First-principles data

HSE06@PBE predicts that a freestanding sheet of HfPt₂SSe₅ (uniaxial strain of -1% parallel to the shortest primitive vector) (remark: doubtful) has an electron affinity (EA) of 4.56 eV. PBE predicts that a sheet of PtZrSSe3 (+0.75% biaxial strain in its plane) (remark: doubtful) has an electron affinity (EA) of 4.86 eV. r²SCAN gives a freestanding sheet of BaSb₂Te₄ (lattice fixed to that of PbSb₂Te₄) an electron affinity (EA) of 4.31 eV. r²SCAN predicts that a freestanding sheet of TiSnS₄ has an electron affinity (EA) of 6.34 eV. r²SCAN gives a freestanding sheet of Bi₂Te₃ (biaxial in-plane strain ε = +2%) an electron affinity (EA) of 4.58 eV. PBE gives a freestanding sheet of Cr₂I₂ClBr₃ (biaxial in-plane strain ε = +0.5%) (remark: doubtful) an electron affinity (EA) of 4.92 eV. HSE06@PBE gives a sheet of SrBiTe2F an electron affinity (EA) of 4.40 eV. optB86b-vdW gives a freestanding sheet of WTiMoS₆ (uniaxially strained in-plane by +1%, normal to a shortest lattice vector, remaining dimensions unchanged) an electron affinity (EA) of 5.99 eV. LAK gives a freestanding sheet of Sb₂OS₂ an electron affinity (EA) of 3.20 eV. r²SCAN gives a sheet of CoO2 (+3.2% uniaxial strain in its plane, at right angles to a shortest lattice vector, other dimensions held) an electron affinity (EA) of 7.85 eV. PBEsol gives a sheet of As (+3% uniaxial strain in its plane, at right angles to a shortest lattice vector, other dimensions held) an electron affinity (EA) of 3.93 eV. PBE gives a sheet of InSe (-0.8% uniaxial strain in its plane, at right angles to a shortest lattice vector) an electron affinity (EA) of 4.55 eV. RPBE gives a freestanding sheet of Hf₃Zr₂S₁₀ (+1.5% uniaxial strain along the shortest lattice vector, other dimensions fixed) an electron affinity (EA) of 5.08 eV. LDA predicts that a sheet of Bi2Te2Se (+1.6% biaxial strain in its plane) has an electron affinity (EA) of 5.00 eV. WC gives a sheet of GeSc2Te4 an electron affinity (EA) of 4.54 eV. rSCAN predicts that a freestanding sheet of As₂Se₃ (lattice fixed to that of As₂S₃) has an electron affinity (EA) of 3.83 eV.